First-principles data

r2SCAN gives C$_3$NS$_3$Sc$_8$ [R$\bar{3}$m, #166] a reflectance at 450 nm of 33 %, a reflectance at 550 nm of 34 %, a reflectance at 633 nm of 31 % and a reflectance at 650 nm of 31 %.

r2SCAN gives Ca$_2$In$_2$SrZn$_2$ [R$\bar{3}$m, #166] a reflectance at 450 nm of 48 %, a reflectance at 550 nm of 60 %, a reflectance at 633 nm of 62 % and a reflectance at 650 nm of 61 %.